- trigonal InGa₂N₂As [P3m1], neutral gallium-site vacancy (V_{Ga}) (next to 1 N), supercell of 24 atoms: DFT-PBEsol DOS within ~0.4 eV of EF 0.180 states/eV per atom
- (100) orthorhombic Ga₃NPSb surface [Imm2], slab thickness = 3.7 Å: DFT-r2SCAN work function Φ 4.4 eV